## Co substituting for Al at the Σ3 (111)[1-10] symmetric tilt grain boundary in CsCl-type IrAl, one solute atom per 0.62 nm²
RPBE results
remark: not checked against measurements
impurity segregation energy at the most favourable site with respect to a substitutional lattice site in bulk IrAl (negative = exothermic): 0.31 eV